crystal  symmetry  system  functional  remark  density of states N(E) averaged over approximately EF ± 0.2 eV [states/eV per atom]
ScZnTlC2  No. 115  external pressure of 10 GPa  PBE  doubtful  0.119